When an O atom (neighbours Ga at 1.91 Å (which has 4 O), In at 2.21 Å (4 O), In at 2.33 Å (6 O), In at 2.42 Å (6 O); 1.95 Å from the defect) at an O vacancy (charge +2; the missing O was bonded to 3 In and 1 Zn; nearest metals In at 2.2 Å, Zn at 2.3 Å, In at 2.4 Å, In at 2.6 Å and Ga at 3.1 Å) in glassy InGaZnO<sub>4</sub> is calculated with r²SCAN with half a core hole (remark: such values missed their lab check; a learned potential made the glass), the shift of the onset of the O K-edge absorption (relative to the same atom without the defect) is -0.08 eV and the shift of the centroid of the O K-edge absorption (relative to the same atom without the defect) is -0.52 eV.